Simulation summary

Mg8SiSn3, thin film exposing the (111) face, about 12 Å thick by HISS+SOC => theoretical minimum direct band gap 0.695 eV